transition-state theory on r2SCAN+rVV10 gives the reaction HfI4 → HfI3* + I* at a full inhibitor layer of ethanol (bound by EtOH → C2H5O* + ½ H2; 4.7 per nm²) on clean Cu(111) (cell footprint 1.48 nm², gas pressure set to 10 Pa) (remark: not checked against measurements; a product has no bond to the surface, and might desorb; from a constrained structure, not a true saddle; includes a rearrangement of the surface; the inhibitors move aside, over an unknown barrier; with estimated vibrations) a log10 of the site-normalized net reaction rate in s⁻¹ at 150 °C, with competing channels neglected of 4.0, a log10 of the site-normalized net reaction rate in s⁻¹ at 250 °C, with competing channels neglected of 3.9 and a log10 of the site-normalized net reaction rate in s⁻¹ at 350 °C, with competing channels neglected of 3.9.
PBEsol (partly with r2SCAN force constants) + T-matrix and Boltzmann transport gives a substitutional Al dopant (Al_C) in cubic diamond (C) (defect charge +1, spin moment 2 μ_B, concentration 1·10²⁰ cm⁻³, neglecting scattering by free electrons and holes) (remark: the same calculation in r2SCAN missed its lab check on dopants that give free carriers; leaves out scattering by the defect's spin or reorientation; rough, as its spin state depends on the k-points) an average phonon-defect scattering rate at 4 THz due to force-constant changes only of 0.59 ns⁻¹, an average phonon-defect scattering rate at 6 THz due to force-constant changes only of 3.3 ns⁻¹, an average phonon-defect scattering rate at 8 THz due to force-constant changes only of 12 ns⁻¹, an average phonon-defect scattering rate at 12 THz due to force-constant changes only of 120 ns⁻¹, an average phonon-defect scattering rate at 16 THz due to force-constant changes only of 200 ns⁻¹ and an average phonon-defect scattering rate at 24 THz due to force-constant changes only of 99 ns⁻¹.
PBEsol on HSE06 geometries gives Si at the Ga position complexed with antisite Zn on the Ga sublattice (Si_Ga–Zn_Ga) in indium gallium zinc oxide InGaZnO₄ in P2/m (Ga and Zn ordered in rows, charge +1, spin 1/2, about C1 symmetry, nucleus: Ga with 5 O at 1.85 to 2.14 Å, 1.94 Å from the atom with the most spin) (remark: the isotropic part lacks core polarization) an A_iso(⁶⁹Ga) of -48.8 MHz and an anisotropic part (A∥ − a_iso)/2 of the ⁶⁹Ga hyperfine interaction of -0.35 MHz.
detailed balance with unit sticking on r2SCAN+rVV10//rev-vdW-DF2 predicts that adsorbed CH₃CHNCH₃ on Al/Ni-terminated NiAl(110) (remark: the same calculation in rev-vdW-DF2 missed its lab check on binding energies) has a log10 of the thermal desorption rate constant k_des in s⁻¹ at 200 °C of 5.4, a log10 of the thermal desorption rate constant k_des in s⁻¹ at 300 °C of 7.2 and a log10 of the thermal desorption rate constant k_des in s⁻¹ at 400 °C of 8.5.
r2SCAN+rVV10 predicts that a free-standing (001) film of 6 cation layers cut from monoclinic (P21/c) HfO2 (with 2 HCl taken up on each face per 26 Å² cell) (remark: not checked against measurements; sensitive to the arrangement of H; the k-mesh can miss a band edge) has an electron affinity measured from the bulk E_C to the mean of the two surface vacuum levels of 4.40 eV.
HSE06 ΔSCF on r2SCAN+rVV10 geometries gives a C atom (in C9H17N2Zr; bonded to H, 2 C and Zr; one of 5 alike) of the adsorbed product of the step N-H* + ZrCp(NMe2)3 → N-Zr(C5H5)(NMe2)2* + HNMe2 on β-Si3N4(0001) with 6.0 NH2 and 6.0 NH per nm² (coverage 0.67 per nm²) (remark: not checked against measurements; the product may have lower forms) a core-level C 1s binding-energy shift (relative to C bonded to H, 2 C and Zr in gaseous ZrCp(NMe2)3) of -0.89 eV.
PBEsol + Landauer transport gives the fcc-Rh Σ13 symmetric tilt GB with boundary plane (510) and misorientation axis [001] (remark: the same calculation in r2SCAN missed its lab check) an AR of 0.344 fΩ m², an average probability of electron reflection of 44.8 % and a G/A (Landauer) of 1.302 ×10¹⁵ S/m².
DFT (PBEsol) predicts that polar orthorhombic (Pca21) HfO₂ with Sc on 6.25% of the cation sites and compensating vacancies on 1.56% of the O sites ((111) film with ε_xx = ε_yy = +2% in the film plane, one quasirandom Hf₃₀Sc₂O₆₃ supercell, monodomain, index 1 for the long axis, index 3 for the polarization direction relative to fluorite) (remark: not checked against measurements) has a d33,f (clamped film, out-of-plane) of 0.30 pm/V.
optB86b-vdW predicts that single-layer MoS₂ stacked on polar single-layer Ga₂S₃ with the α-In₂Se₃ structure (2×2 on √3×√3 cells, rotated by 30°, the polar layer strained to fit, as the polar layer's dipole switches from away from MoS2 to toward it) (remark: not checked against measurements) has a total-energy change per area, ΔE_tot/A of 0.63 meV/Å^2, a Δ[φ(vacuum above) − φ(vacuum below)] of 2.709 V, a shift in VB offset, MoS₂ VB top minus polar-layer VB top of -1.281 eV and a change in the average electrostatic potential at the MoS₂ atoms relative to that at the polar-layer atoms of 1.318 V.
scalar-relativistic ωB97M-V predicts that the carbon–thallium neutral-atom pair in isolation (collision: head-on, energy: CM frame, electronic state: lowest found) (remark: not checked against measurements; lacks spin-orbit coupling, which matters here) has an internuclear separation at closest approach for E = 1 eV of 1.657 Å, an internuclear separation at closest approach for E = 3 eV of 1.556 Å, an internuclear separation at closest approach for E = 10 eV of 1.362 Å, an internuclear separation at closest approach for E = 30 eV of 1.142 Å and an internuclear separation at closest approach for E = 100 eV of 0.887 Å.
hybrid DFT (HSE06) gives wurtzite GaN with O on 6.25% of the anion sites and compensating vacancies on 2.08% of the cation sites (stress-free, Ga47N45O3 cell) (remark: not checked against measurements) a thickness-extensional coupling factor squared, k_t² of 1.6 %.
DFT (r2SCAN) predicts that a Zn atom (bonded to 4 O; 2.36 Å from the defect) at interstitial H (charge -1; as a hydroxyl; nearest metals Zn at 2.4 Å, Zn at 2.4 Å, In at 2.7 Å, In at 2.7 Å and Ga at 2.7 Å) in amorphous In-Ga-Zn oxide (In:Ga:Zn = 5:1:3) (remark: such values missed their lab check; a learned potential made the glass; it may ionize in a larger cell; metals trap two of the electrons, and in HSE06 such forms are almost never as stable as charge +1) has a zinc-67 quadrupolar coupling C_Q of -25.3 MHz and a η (EFG) of 0.65.
transition-state theory on rev-vdW-DF2//r2SCAN+rVV10 gives the etch step *OH + *OH → *O + H2O(g) (H2O forming from OH and a neighbouring OH; once the site has reacted with 2 HBr) on clean (0001) face of α-phase Al₂O₃ (cell area 1.37 nm²) (remark: not checked against measurements; the initial surface may have a lower form; the products lie above the transition state) a log10 of the barrier-crossing rate constant in s⁻¹ at 25 °C of -9.9, a log10 of the barrier-crossing rate constant in s⁻¹ at 250 °C of 0.2 and a log10 of the barrier-crossing rate constant in s⁻¹ at 600 °C of 5.6.
hybrid DFT (HSE06) gives Li on Si's site in diamond cubic Si in Fd-3m (remark: a charge may not be stable) a minimum stable charge state of -2 e.
HSE06-D3(BJ)//r2SCAN+rVV10 predicts that the reaction AlCl3(g) + H* → AlCl2* + HCl(g) (exchange with a surface group; the molecule's Cl atom bonds to the surface group's H atom, and the rest of the molecule stays on the surface) at a surface N adatom on 2×2-reconstructed AlN(0001) surface with N adatoms and H coverage (1.00 nm² supercell) (remark: not checked against measurements; no saddle was found) has an E_a (relative to the adsorbed state) of 2.09 eV.
RPBE//rev-vdW-DF2 gives the reaction Al(C2H5)(acac)* → Al(acac)* + C2H5* on Al/Sc-terminated Al3Sc(111) (acac: acetylacetonate) (remark: this method puts whole depositions too far uphill) a Δ_rE for separately adsorbed species of -0.15 eV.